Calculated properties

Task: estimate the DFT-PBEsol result for SrVNO<sub>2</sub> (Ima2) (remark: doubtful).
Answer: electron band mass 1.15 m_0

Q: What does DFT-r2SCAN give for RaPdF6 (R-3m) (remark: doubtful)?
A: The electron band mass is 1.92 m_0.